Simulation summary

At the HISS level, SiSe2 (C2221) shows an effective mass of electrons of 0.92 m_e. According to r2SCAN+D3(BJ), C₁₀H₈N₂S (P1̄) (at 4.5 GPa) has an effective mass of electrons of 2.36 m_e. At the rVV10 level, C₈H₈N₂O₂ (C2/c) (at 1.5 GPa) shows an effective mass of electrons of 1.75 m_e. According to HISS, AuNa₂K₃O₂Te (P4̄m2) has an effective mass of electrons of 0.94 m_e. At the DFT-PBEsol level, NbAlBa₂O₆ (Fm3̄m) (under biaxial strain of +2% in the (111) plane, other dimensions fixed) (remark: doubtful: the result may have an error that comes from the set-up or the analysis) shows an effective mass of electrons of 1.03 m_e. At the PBEsol+D3(BJ) level, C₁₃H₁₂Cl₂N₂OZn (P1̄) (remark: doubtful) shows an effective mass of electrons of 6.55 m_e. According to DFT-r2SCAN, GaInB₂As₄ (Cm) has an effective mass of electrons of 0.20 m_e. According to r2SCAN+rVV10, W₃S₂Se₂Te₂ (P3m1) (at 1 GPa) has an effective mass of electrons of 0.56 m_e.